Simulation summary

- a-InGaZnO₄ (cooling rate 3 K/ps), O atom (neighbours Zn at 1.88 Å (which has 4 O), Ga at 1.91 Å (5 O), In at 2.09 Å (6 O)), defect-free, quenched sample 3, 1 eV broadening, energy scale calibrated to ZnO's measured peak: r²SCAN with half a core hole (remark: not checked against measurements; a learned potential made the glass) oxygen K-edge photoabsorption cross section at peak 1 of 2 0.84 Mb, O K-edge absorption cross section at the 2nd of 2 peaks 1.05 Mb